{"compound": "tetragonal intermetallic AgRhCo4Al6", "space_group": "No. 139", "method": "HSE06 hybrid DFT", "calculated band gap [eV]": 0.00}
{"compound": "tetragonal ordered MgSe0.25Te0.75", "space_group": "No. 121", "method": "DD-RSH-CAM+SOC", "calculated band gap [eV]": 3.43}